Computed values

When GeSiO4 (I41md) (+1% biaxial strain in the (001) plane) is calculated with HSE06@PBE, the theoretical band gap is 4.9 eV.

When a 2D form of ReSSe (lattice parameters set to WSSe values) is calculated with PBE, the mean distance to the nearest neighbour is 2.443 Å, the height between the outermost atoms is 3.396 Å and the mean distance from the Re site to its 6 nearest neighbours is 2.489 Å.

We ran LDA on trigonal TaMoS<sub>3</sub>Se (P3m1, no. 156) and found that its density of states within about 0.2 eV of the Fermi level is 0.436 states/eV per atom.

We ran PBE on trigonal TiCrAlC (P-3m1, no. 164) and found that its theoretical band gap is 0.0 eV.

When Al4PAs3 (Pmm2) is calculated with GFN1-xTB (tight binding), the volume is 22 Å³/atom.

When tetragonal In<sub>4</sub>GaAs<sub>2</sub>Bi<sub>3</sub> (I-4m2, no. 119) (lattice parameters set to In<sub>4</sub>GaAs<sub>2</sub>Sb<sub>3</sub> values) is calculated with PBE, the mean distance to the nearest neighbour is 2.733 Å and the mean distance from the Bi site to its 4 nearest neighbours is 2.866 Å.

When orthorhombic KLiAu<sub>2</sub>S<sub>2</sub> (Amm2, no. 38) is calculated with PBE+D3(BJ), the volume is 24 Å³/atom.

When BaSrHf2O6 (P4/mmm) (+1.5% biaxial strain in the (001) plane) is calculated with PBEsol, the volume is 14 Å³/atom.

We ran SevenNet-l3i5 (machine-learned potential) on orthorhombic W<sub>2</sub>MoO<sub>9</sub> (Cmmm, no. 65) (+2.4% (001) biaxial strain) and found that its volume is 16 Å³/atom.

When tetragonal Nb<sub>4</sub>IrCu<sub>3</sub> (P4/mmm, no. 123) is calculated with r2SCAN, the density of states within about 0.2 eV of the Fermi level is 0.692 states/eV per atom.

When Ba2TiRuO6 (P4/mmm) is calculated with HSE06, the magnetic moment is 0.2 μB/atom.

We ran MACE-MPA-0 (machine-learned potential) on rhombohedral GaAlSb<sub>2</sub> (R3m, no. 160) and found that its volume is 30 Å³/atom.

We ran PBE on Ti2Rh5Co2Al5 (P4mm) and found that its magnetic moment is 0.0 μB/atom.

When monoclinic Cd<sub>4</sub>P<sub>6</sub>ICl (C2, no. 5) (+1.6% (010) biaxial strain) is calculated with r2SCAN, the theoretical smallest direct gap is 1.817 eV.

In experiments on KO3I (P1), the optical gap is 4.02 eV (single crystal, 298 K, optical absorption edge). When rhombohedral KO<sub>3</sub>I (R3m, no. 160) is calculated with PBE+D4, the theoretical band gap is 2.1 eV.

We ran MACE-MPA-0 (machine-learned potential) on ZrNbO4 (P-4m2) and found that its elastic constant C11 is 314.8 GPa, its elastic constant C12 is 225.0 GPa, its elastic constant C13 is 83.54 GPa, its elastic constant C33 is 280.5 GPa and its elastic constant C44 is -36.10 GPa.

We ran LDA on monoclinic Ag<sub>2</sub>CuSn (Pm, no. 6) ([010] axis strained uniaxially by +3.6%) and found that its density of states within about 0.2 eV of the Fermi level is 0.284 states/eV per atom.

We ran r2SCAN+D3(BJ) on hexagonal CdIn<sub>2</sub>SnO<sub>6</sub> (P-6m2, no. 187) and found that its density of states within about 0.2 eV of the Fermi level is 0.084 states/eV per atom.

When Sr2TiIrO6 (I4/m) is calculated with r2SCAN, the density of states within about 0.2 eV of the Fermi level is 0.449 states/eV per atom.

When orthorhombic HfVO<sub>4</sub> (Cmmm, no. 65) (+1.6% [100] uniaxial strain, lateral dimensions fixed) is calculated with r2SCAN+rVV10, the magnetic moment is 0.2 μB/atom.

When trigonal CdHg<sub>3</sub>S<sub>2</sub>Se<sub>2</sub> (P3m1, no. 156) is calculated with PET-OMAD-S (machine-learned potential), the volume is 27 Å³/atom.

When Hf3ZrO8 (Pmm2) is calculated with LDA, the volume is 11 Å³/atom.

When MoCo (Pm-3m) is calculated with LDA (remark: doubtful: it includes the strain energy of another functional's geometry), the energy relative to the P4/mmm structure is 171.6 meV/atom.

When tetragonal K<sub>2</sub>CdHgCl<sub>6</sub> (P4/mmm, no. 123) is calculated with PBEsol, the formation energy is -1.3 eV/atom.